First-principles data

Compound  Symmetry  Theory  Remark  Energy of mixing from SrCdCr2O8 and BaCdCr2O8 in the I-4m2 structure [meV/atom]
BaSrCd2Cr4O16  P-4m2  r²SCAN  doubtful: the cell and its end members may not have kept one structure  3.864